Calculated properties

HSEsol gives cubic Cs16Ag8YSc7Br48 (Fm-3m) a heat of formation of -1.71 eV/atom.
HSEsol predicts that trigonal K7AgCa8Bi8Cl48 (P-3) has a heat of formation of -1.78 eV/atom.